DFT results

When a V_Ga center in InGaZnO₄ (P2/m, monoclinic) (row-wise ordering of Ga and Zn, pseudo-C1 defect with charge q = 0 and electron spin S = 1/2) is calculated with PBEsol on HSE06 geometries (remark: the state is in doubt), the net spin magnetization summed over all Ga sites is 0.00 electrons, the net spin magnetization summed over all In sites is 0.01 electrons, the net spin magnetization summed over all O sites is 0.96 electrons and the net spin magnetization summed over all Zn sites is 0.03 electrons.

We ran r2SCAN on HSE06 geometries on a Zn_Ga center in wurtzite GaN (P6₃mc, hexagonal) (0 charge state, S = 1/2, symmetry close to Cs) and found that its net spin magnetization summed over all Ga sites is -0.03 electrons, its net spin magnetization summed over all N sites is 1.00 electrons and its net spin magnetization summed over all Zn sites is 0.03 electrons.

We ran PBEsol on HSE06 geometries on a Ge_Ga-V_Ga pair in β-Ga₂O₃ (C2/m, monoclinic) (charge 0, spin 1, on the Ga site with 4 O at a mean 1.84 Å and the Ga site with 4 O at a mean 1.84 Å, about C2h symmetry) and found that its net spin magnetization summed over all Ga sites is -0.03 electrons, its net spin magnetization summed over all Ge sites is 0.00 electrons and its net spin magnetization summed over all O sites is 2.03 electrons.

When a Ga_Si-P_Si pair in alpha-quartz SiO₂ (q = -1, S = 1/2, approximately C1 symmetry) is calculated with HSE06 (remark: this charge is never the stable one), the net spin magnetization summed over all Ga sites is 0.00 electrons, the net spin magnetization summed over all O sites is 0.46 electrons, the net spin magnetization summed over all P sites is 0.52 electrons and the net spin magnetization summed over all Si sites is 0.01 electrons.